Calculated properties

At the PW6B95-D3(BJ)//ωB97X-D3(BJ) level, the reactant complex of the gas-phase reaction HfCp2Cl2 + HOSiH2OSiH2OH → Hf(OSiH2OSiH2OH)CpCl2 + CpH (singlet; path: direct proton transfer from the second OH; second reactant: a molecular model of a pair of neighbouring silanols; surface modeled: silica) (remark: not checked against measurements) shows a H − H(separated reactants) at 298 K of -47.4 kJ mol⁻¹. At the PBE0-D3(BJ)//ωB97X-D3(BJ) level, the exit-channel complex of the protolysis RuOF4(g) + N2H4(g) → RuO(NH2NH)F3(g) + HF(g) (multiplicity: singlet) (remark: not checked against measurements; spin-contaminated) shows a H − H(separated reactants) at 298 K of -187.3 kJ mol⁻¹. At the PW6B95-D3(BJ)//ωB97X-D3(BJ) level, the reactant complex of the gas-phase insertion Si(CH3)3(N(CH3)2) + SiCl2 → CH3N(CH3)Si(CH3)2SiCl2CH3 (singlet) (remark: not checked against measurements) shows a H − H(separated reactants) at 298 K of -100.5 kJ mol⁻¹. According to PBE0-D3(BJ)//ωB97X-D3(BJ), an intermediate of the gas-phase reaction Al(CH3CH(CH3)O)(CH3)2 + Si(OH)(OSiH3)3 → Al(CH3)2(OH) + Si(OSiH3)3(OCH(CH3)2) (singlet, with both the old and the new bonds; second reactant: a molecular model of a lone silanol; surface modeled: silica) (remark: not checked against measurements) has a H − H(separated reactants) at 298 K of -114.0 kJ mol⁻¹. At the r2SCAN-D4//ωB97X-D3(BJ) level, the reactant complex of the gas-phase reaction HfCl4 + Si(OOH)(OSiH3)3 → Hf(OOSi(OSiH3)3)Cl3 + HCl (singlet; second reactant: a molecular model of a hydroperoxide; surface modeled: silica) (remark: not checked against measurements) shows a H − H(separated reactants) at 298 K of -72.0 kJ mol⁻¹. According to ωB97M-V//ωB97X-D3(BJ), the reactant complex of the gas-phase reaction HfCpCl3 + Si(OCH3)(OSiH3)3 → Hf(CH3O)CpCl2 + SiCl(OSiH3)3 (singlet; second reactant: a molecular model of a methoxy group; surface modeled: silica) (remark: not checked against measurements) has a H − H(separated reactants) at 298 K of -75.3 kJ mol⁻¹. According to ωB97M-V//ωB97X-D3(BJ), the reactant complex of the gas-phase ligand exchange MoH2Cp2 + AlI3 → MoHCp2I + AlHI2 (multiplicity: singlet) (remark: not checked against measurements) has a H − H(separated reactants) at 298 K of -135.7 kJ mol⁻¹. At the r2SCAN-D4//ωB97X-D3(BJ) level, the GeCl3I···AlClI2 product complex formed by gas-phase ligand exchange between GeCl4 and AlI3 (multiplicity: singlet) (remark: not checked against measurements) shows a H − H(separated reactants) at 298 K of -46.4 kJ mol⁻¹. At the PW6B95-D3(BJ)//ωB97X-D3(BJ) level, the reactant complex of the gas-phase ligand exchange Ni(CH2CHCH2)Cp + AlH3 → NiHCp + AlH2(CH2CHCH2) (singlet) (remark: not checked against measurements) shows a H − H(separated reactants) at 298 K of -82.2 kJ mol⁻¹. According to r2SCAN-D4//ωB97X-D3(BJ), the pre-reactive complex of CH3CH2OH and Si(O)(OSiH3)2 leading to Si(OH)(OSiH3)2(OCH2CH3) in the gas phase (singlet; second reactant: a molecular model of a silanone, which is an Si=O; surface modeled: silica) (remark: not checked against measurements) has a H − H(separated reactants) at 298 K of -116.0 kJ mol⁻¹. At the r2SCAN-D4//ωB97X-D3(BJ) level, the reactant complex of the gas-phase reaction HF + Si(NH2)3 → H + SiF(NH2)3 (doublet; second reactant: a molecular model of a K centre, which is a threefold Si with an unpaired electron; surface modeled: silicon nitride) (remark: not checked against measurements) shows a H − H(separated reactants) at 298 K of -51.4 kJ mol⁻¹. According to ωB97M-V//ωB97X-D3(BJ), the reactant complex of the gas-phase reaction Ru(cyclo[CHCHCHCHN])(EtCp) + C6H5OH → Ru(OC6H5)(EtCp) + cyclo[CHCHCHCHNH] (singlet; second reactant: a molecular model of a phenolic hydroxyl; surface modeled: an oxidised carbon mask, or a resist) (remark: not checked against measurements) has a H − H(separated reactants) at 298 K of -52.1 kJ mol⁻¹.